Simulation summary

Formula  Symmetry  System  Theory  Remark  net spin magnetization integrated over the cell [μ_B]  Maximum site-projected spin moment [μ_B]
ilmenite nickel(II) titanate  No. 148  Ti-site Mn (MnTi), 12.5% Mn  DFT-r2SCAN  not the ground state  19  2.716